DFT results

Task: estimate the HSE06 result for SrTa2N4 (space group Pnma).
Answer: calculated minimum vertical gap between the valence and conduction bands 1.82 eV and calculated fundamental gap including spin–orbit effects 1.80 eV

Task: estimate the HSE06 result for Ra4CuAsS3 (space group P4/nmm).
Answer: calculated E_gap 0.00 eV

Task: estimate the r2SCAN result for the BaPb9W10O40 (103) surface (space group I-4).
Answer: specific surface energy 0.48 J m-2

Q: What does r2SCAN+rVV10 give for HgAl2S4 (space group I-4)?
A: The mass density is 4.07 g cm⁻³, the energy above the convex hull of competing phases is -17 meV per atom and the cohesive energy is 3.92 eV atom⁻¹.
When it is measured, the density is 4.11 g/cm³ (tetragonal, chalcopyrite type, X-ray density).

Q: What does r2SCAN give for ScHfGe4 (space group C2/m)?
A: The net spin moment is 0.00 Bohr magnetons per atom.

Task: estimate the r2SCAN result for Rh2Ti3Se7S (space group Cm).
Answer: volume per atom 20.5 Å3/atom

Q: What does r2SCAN give for PtTi4Te8 (space group P-3m1)?
A: The ΔEf is -0.73 eV atom⁻¹.

Task: estimate the HSE06 result for BaSnAs2 (space group I-42d).
Answer: calculated E_gap 0.89 eV

Task: estimate the HSE06 with spin-orbit coupling where it matters, over all directions result for BeSi4O9 (space group Ccc2).
Answer: effective mass of electrons 0.53 m₀

Q: What does r2SCAN give for Ti4As3 (space group I-43d)?
A: The net spin moment is 0.00 Bohr magnetons per atom.

Task: estimate the r2SCAN result for the MgCd2BeS4 (230) surface (space group Pmn21).
Answer: specific surface energy 0.49 J m-2

Task: estimate the r2SCAN result for HfSiAs (space group P4/nmm).
Answer: mass density 8.82 g cm⁻³, energy above the convex hull of competing phases 21 meV per atom, cohesive energy 5.38 eV atom⁻¹ and electronic DOS g(EF) 0.30 per eV per atom

Q: What does r2SCAN give for the Pd2AuAl (201) surface (space group P4/mbm)?
A: The ΔE_F* (r2SCAN) is -1.10 eV.

Task: estimate the r2SCAN+rVV10 result for Na3Ga3SiSe8 (space group P4/nbm).
Answer: volume per atom 25.1 Å3/atom

Q: What does r2SCAN+rVV10 give for the PtCuZn2 (111) surface (space group I4/mmm)?
A: The specific surface energy is 1.74 J m-2.

Task: estimate the r2SCAN+rVV10 result for silver oxalate (AgCO2) (space group P21/c).
Answer: net spin moment 0.00 Bohr magnetons per atom